Within r2SCAN+rVV10//rev-vdW-DF2, the reaction Co(acac)2* → Co(CH3C(O)CHC(CH2)O)(acac)* + H* on Co/Si-terminated CoSi(100) precovered with 20.5 Co per nm² (1.56 nm² cell, acac: acetylacetonate) (remark: the same calculation in rev-vdW-DF2 missed its lab check on clean surfaces' barriers; the energy of spin polarization is rev-vdW-DF2's; the slab's lower magnetic state isn't used; may be off by tenths of an eV, from the treatment of spin; may be bound too weakly, as this method favours another spin) is found to have an activation barrier from the adsorbed reactant of 0.07 eV.
RhCl3 on H/Rh(111) at an H precoverage of 11.9 atoms/nm² (periodic surface cell of 1.01 square nanometres) was studied in r2SCAN+rVV10//rev-vdW-DF2 (remark: the same calculation in rev-vdW-DF2 missed its lab check on clean surfaces; an adsorbed state may be short-lived; it may split as it lands; the slab's lower magnetic state isn't used), where its change in adsorption energy from the clean surface (positive if weaker) equals 1.26 eV.